Calculated properties

Crystal  Case  Method  Remark  Result
amorphous indium zinc oxide with an atomic In:Zn ratio of 1:2  Zn atom (bonded to 4 O; 3.36 Å from the defect) at an O vacancy (charge 0; the missing O was bonded to 2 In and 1 Zn; nearest metals In at 1.6 Å, Zn at 1.6 Å, In at 2.1 Å, Zn at 2.9 Å and Zn at 3.2 Å)  HSE06 on r2SCAN geometries  such values missed their lab check; a learned potential made the glass  ⁶⁷Zn quadrupole coupling constant (C_Q) 20.5 MHz
amorphous In-Ga-Zn oxide (In:Ga:Zn = 1:1:4)  Zn atom (neighbours O at 1.95, 2.00, 2.00 and 2.13 Å; H at 1.86 Å; nearest metal Zn at 2.95 Å; 1.86 Å from the defect) at interstitial H (charge -1; as H on metal; nearest metals Zn at 1.9 Å, In at 1.9 Å, Zn at 2.2 Å, Zn at 2.5 Å and Zn at 3.2 Å)  LAK on r2SCAN geometries  such values missed their lab check; a learned potential made the glass; usually not the lowest form at this charge; includes a lasting rearrangement of the glass  ⁶⁷Zn quadrupole coupling constant (C_Q) -10.0 MHz; asymmetry parameter η of the electric field gradient tensor 0.72
amorphous indium gallium zinc oxide with an atomic ratio of In:Ga:Zn = 2:1:3  Zn atom (bonded to 4 O; 3.57 Å from the defect) at an O vacancy (charge 0; the missing O was bonded to 2 In and 2 Zn; nearest metals Zn at 1.4 Å, In at 1.8 Å, Zn at 1.9 Å, In at 2.5 Å and In at 3.5 Å)  LAK on r2SCAN geometries  such values missed their lab check; a learned potential made the glass  ⁶⁷Zn quadrupole coupling constant (C_Q) -18.8 MHz
amorphous Ga-Zn oxide (Ga:Zn = 1:5)  Zn atom (bonded to 4 O at 1.96 to 2.06 Å) (the highest in coupling of 3 such), defect-free, quenched sample 4  HSE06 on r2SCAN geometries  such values missed their lab check; a learned potential made the glass  ⁶⁷Zn quadrupole coupling constant (C_Q) 22.7 MHz
amorphous indium zinc oxide with an atomic In:Zn ratio of 1:5  Zn atom (bonded to 4 O at 1.92 to 2.02 Å) (the higher in coupling of 2 such), quenched sample no. 5, free of defects  HSE06 on r2SCAN geometries  such values missed their lab check; a learned potential made the glass  ⁶⁷Zn quadrupole coupling constant (C_Q) -15.1 MHz
amorphous gallium zinc oxide with an atomic Ga:Zn ratio of 5:1  Zn atom (bonded to 5 O; to 4 O without the defect; 2.50 Å from the defect) at interstitial H (charge -1; as a hydroxyl; nearest metals Zn at 2.5 Å, Ga at 2.5 Å, Ga at 2.6 Å, Ga at 2.6 Å and Ga at 2.8 Å)  HSE06 on r2SCAN geometries  such values missed their lab check; a learned potential made the glass; metals trap two of the electrons  ⁶⁷Zn quadrupole coupling constant (C_Q) 19.3 MHz
amorphous indium gallium zinc oxide with an atomic ratio of In:Ga:Zn = 1:4:1  Zn atom (bonded to 5 O; 3.97 Å from the defect) at an O vacancy holding one H (charge +1; as H on metal; the missing O was bonded to 3 Ga and 1 Zn; nearest metals Ga at 1.8 Å, Ga at 2.0 Å, Ga at 2.4 Å, Zn at 2.6 Å and Ga at 3.6 Å)  HSE06 on r2SCAN geometries  such values missed their lab check; a learned potential made the glass  ⁶⁷Zn quadrupole coupling constant (C_Q) 17.1 MHz
amorphous indium zinc oxide with an atomic In:Zn ratio of 1:3  Zn atom (bonded to 4 O; 3.95 Å from the defect) at interstitial H (charge +1; as a hydroxyl; nearest metals Zn at 2.3 Å, Zn at 2.4 Å, In at 2.6 Å, In at 2.8 Å and In at 2.9 Å)  HSE06 on r2SCAN geometries  such values missed their lab check; a learned potential made the glass  ⁶⁷Zn quadrupole coupling constant (C_Q) 16.0 MHz
amorphous In-Zn oxide (In:Zn = 2:1)  Zn atom (bonded to 4 O; 3.29 Å from the defect) at an O vacancy holding one H (charge -1; as H on metal; the missing O was bonded to 3 In; nearest metals In at 1.8 Å, In at 2.1 Å, In at 2.7 Å, In at 3.5 Å and In at 3.6 Å)  LAK on r2SCAN geometries  such values missed their lab check; a learned potential made the glass; it may ionize in a larger cell; metals trap two of the electrons, and in HSE06 such forms are almost never as stable as charge +1  ⁶⁷Zn quadrupole coupling constant (C_Q) 21.9 MHz
amorphous In-Ga-Zn oxide (In:Ga:Zn = 1:1:2)  Zn atom (bonded to 4 O at 1.86 to 2.09 Å), defect-free, quenched sample 7  r²SCAN  such values missed their lab check; a learned potential made the glass  ⁶⁷Zn quadrupole coupling constant (C_Q) -29.3 MHz; asymmetry parameter η of the electric field gradient tensor 0.57
amorphous indium gallium zinc oxide with an atomic ratio of In:Ga:Zn = 5:1:6  Zn atom (bonded to 4 O; 3.35 Å from the defect) at interstitial H (charge +1; as a hydroxyl; nearest metals Ga at 2.4 Å, In at 2.6 Å, Zn at 2.9 Å, In at 3.1 Å and In at 3.2 Å)  r²SCAN  such values missed their lab check; a learned potential made the glass  ⁶⁷Zn quadrupole coupling constant (C_Q) -18.2 MHz; asymmetry parameter η of the electric field gradient tensor 0.76
amorphous indium gallium zinc oxide with an atomic ratio of In:Ga:Zn = 5:1:3  Zn atom (bonded to 5 O; 3.01 Å from the defect) at interstitial H (charge +1; as a hydroxyl; nearest metals Ga at 2.3 Å, In at 2.5 Å, Ga at 2.8 Å, In at 2.9 Å and Zn at 3.0 Å)  LAK on r2SCAN geometries  such values missed their lab check; a learned potential made the glass; includes a lasting rearrangement of the glass  ⁶⁷Zn quadrupole coupling constant (C_Q) 12.4 MHz
amorphous indium zinc oxide with an atomic In:Zn ratio of 5:1  Zn atom (bonded to 5 O at 1.92 to 2.14 Å), quenched sample no. 7, free of defects  r²SCAN  such values missed their lab check; a learned potential made the glass; the sign means little, as η is near 1  ⁶⁷Zn quadrupole coupling constant (C_Q) -22.4 MHz; asymmetry parameter η of the electric field gradient tensor 0.95
amorphous gallium zinc oxide with an atomic Ga:Zn ratio of 1:2  Zn atom (bonded to 4 O at 1.96 to 2.16 Å), quenched sample no. 4, free of defects  r²SCAN  such values missed their lab check; a learned potential made the glass  ⁶⁷Zn quadrupole coupling constant (C_Q) 31.5 MHz; asymmetry parameter η of the electric field gradient tensor 0.19
amorphous Ga-Zn oxide (Ga:Zn = 1:1)  Zn atom (bonded to 3 O; to 4 O without the defect; 2.44 Å from the defect) at an O vacancy (charge 0; the missing O was bonded to 2 Ga and 2 Zn; nearest metals Ga at 1.2 Å, Ga at 1.6 Å, Zn at 2.4 Å, Zn at 2.4 Å and Zn at 3.4 Å)  LAK on r2SCAN geometries  such values missed their lab check; a learned potential made the glass  ⁶⁷Zn quadrupole coupling constant (C_Q) 51.9 MHz
amorphous gallium zinc oxide with an atomic Ga:Zn ratio of 2:1  Zn atom (bonded to 4 O; 2.73 Å from the defect) at interstitial H (charge -1; as a hydroxyl; nearest metals Ga at 2.4 Å, Zn at 2.5 Å, Zn at 2.7 Å, Ga at 3.2 Å and Ga at 3.2 Å)  LAK on r2SCAN geometries  such values missed their lab check; a learned potential made the glass; metals trap two of the electrons  ⁶⁷Zn quadrupole coupling constant (C_Q) 7.8 MHz